Calculations on CdGe2O5 (No. 2) with phonons at Γ and the response to a field (r2SCAN+rVV10) yield a static dielectric constant used in AMSET of 12.7 and an effective phonon energy for polar optical scattering of 57 meV.